Simulation summary

[DFT (r2SCAN)] Ca4PdPt3 (P4/mmm): D(E_F) with spin-orbit interaction = 0.23 per eV per atom
[DFT (r2SCAN)] CaTi2Pt2 (I4/mmm): D(E_F) with spin-orbit interaction = 0.53 per eV per atom, cohesive energy per atom with spin-orbit coupling (SOC) = 5.23 eV atom⁻¹
[r2SCAN+rVV10] Sr6Au2NS (P21/c): D(E_F) with spin-orbit interaction = 0.66 per eV per atom
[DFT (r2SCAN)] NbV6Sn6 (P6/mmm): D(E_F) with spin-orbit interaction = 0.41 per eV per atom
[DFT (r2SCAN)] CrSb2O2Se3 (I4/mmm): D(E_F) with spin-orbit interaction = 0.48 per eV per atom
[DFT (r2SCAN)] Ta3Nb2B6 (Cmmm): D(E_F) with spin-orbit interaction = 0.25 per eV per atom, cohesive energy per atom with spin-orbit coupling (SOC) = 7.42 eV atom⁻¹
[DFT (r2SCAN)] LiGdHgPb (F-43m): D(E_F) with spin-orbit interaction = 0.16 per eV per atom
[DFT (r2SCAN)] Na2NpHfS4 (P2/m): D(E_F) with spin-orbit interaction = 0.34 per eV per atom
[DFT (r2SCAN)] Y3Au2In9 (Immm): D(E_F) with spin-orbit interaction = 0.30 per eV per atom
[DFT (r2SCAN)] Ba3Ag3Au2 (Cmcm): D(E_F) with spin-orbit interaction = 0.46 per eV per atom
[DFT (r2SCAN)] Ti2CoIr2PdAl2 (P-4m2): D(E_F) with spin-orbit interaction = 0.44 per eV per atom
[DFT (r2SCAN)] Y3Au4Ga7 (C2/m): D(E_F) with spin-orbit interaction = 0.28 per eV per atom
[DFT (r2SCAN)] BaRu4Sn6 (I-42m): D(E_F) with spin-orbit interaction = 0.53 per eV per atom
[DFT (r2SCAN)] Ti2AuN (R-3m): D(E_F) with spin-orbit interaction = 0.27 per eV per atom
[DFT (r2SCAN)] Hf2Cu4ZnAl (P-3m1): D(E_F) with spin-orbit interaction = 0.35 per eV per atom, cohesive energy per atom with spin-orbit coupling (SOC) = 4.37 eV atom⁻¹
[DFT (r2SCAN)] LaIr2SnSb (P4/nmm): D(E_F) with spin-orbit interaction = 0.51 per eV per atom
[DFT (r2SCAN)] Ca6Ag5Sn (Immm): D(E_F) with spin-orbit interaction = 0.54 per eV per atom
[DFT (r2SCAN)] Y3Pt9GaB2 (P-3m1): D(E_F) with spin-orbit interaction = 0.14 per eV per atom
[DFT (r2SCAN)] PtCu2 (C2/m): D(E_F) with spin-orbit interaction = 0.44 per eV per atom, cohesive energy per atom with spin-orbit coupling (SOC) = 4.45 eV atom⁻¹
[DFT (r2SCAN)] SrAu2ZnIn (I-4m2): D(E_F) with spin-orbit interaction = 0.48 per eV per atom
[DFT (r2SCAN)] MgPtCuIn (F-43m): D(E_F) with spin-orbit interaction = 0.28 per eV per atom
[DFT (r2SCAN)] Pd3Au2Sb2 (C2/m): D(E_F) with spin-orbit interaction = 0.24 per eV per atom
[DFT (r2SCAN)] Ag8AuIn2 (C2/m): D(E_F) with spin-orbit interaction = 0.26 per eV per atom
[DFT (r2SCAN)] TaAl7 (Fm-3m): D(E_F) with spin-orbit interaction = 0.53 per eV per atom, cohesive energy per atom with spin-orbit coupling (SOC) = 4.14 eV atom⁻¹